DFT results

| Compound | System | Theory | Remark | Vertical charge transition level above the GaAs VBM (charge 0 → -1) [eV] | E_rel (q: 0 → -1, after the vertical transition) [eV] | Vertical charge transition level above the GaAs VBM (charge -1 → 0) [eV] | E_rel (q: -1 → 0, after the vertical transition) [eV] | 1D configuration coordinate offset ΔQ, charge states 0/-1 [amu^½ Å] |
|---|---|---|---|---|---|---|---|---|
| near-interface As vacancy in HfO2/GaAs(110) | 7.1 Å into the GaAs from interface 1, the upper (110) face of GaAs against HfO2, at a site bonded to 4 Ga | HSE06 | one site in one model; a metastable level; this method missed its lab check; includes rebonding | 1.17 | 0.63 | 0.01 | 0.53 | 14.9 |